Simulation summary

rhombohedral Y₂MgNi₁₆(01-12) slab in No. 160 by r²SCAN -> surface energy 2.01 J/m2
cubic Zn₈TeSe₇(331) slab in No. 216 by r²SCAN -> surface energy 0.53 J/m2
cubic Bi₂Sn₂O₇(331) slab by r²SCAN (remark: may be polar) -> surface energy 1.07 J/m2
Mn3FeP4 in Pm, (011) surface by r²SCAN -> surface energy 1.38 J/m2